DFT results

| compound | symmetry | system | theory | remark | (0/-2) charge transition level above the VBM at -2% biaxial strain in the (001) plane [eV] |
|---|---|---|---|---|---|
| monoclinic HfO2 | P21/c | N on O's site next to interstitial H, in its lowest form at each charge | DFT-HSE06 | the pair may not be bound; its two charges lie on unlike sites or axes; it may have changed its form; not checked against measurements | 4.639 |